Within r2SCAN+rVV10, the reaction AlEt3 → C6H14Al* + H* (by C-H scission; AlEt3 = triethylaluminium) at a full inhibitor layer of aniline (bound by aniline → C6H6N* + ½ H2; 2.7 per nm²) on bare W(110) (1.48 nm² cell) (remark: an unconfirmed saddle; the inhibitors move aside, over an unknown barrier) is found to have a reacting C-H distance at the transition state of 1.66 Å, a reacting H-W distance at the transition state of 1.80 Å and a reacting C-W distance at the transition state of 2.34 Å. The reaction Ru(EtCp)2 → C14H17Ru* + H* (by C-H scission; Ru(EtCp)2 = bis(ethylcyclopentadienyl)ruthenium) at a full inhibitor layer of 1-hexene (bound by BuCHCH2 → C6H11* + ½ H2; 4.4 per nm²) on clean (0001) facet of Ru (lateral cell area: 1.57 nm²) was studied in r2SCAN+rVV10, where its reacting C-H distance at the transition state equals 1.58 Å, its reacting H-Ru distance at the transition state equals 2.40 Å and its reacting C-Ru distance at the transition state equals 2.34 Å.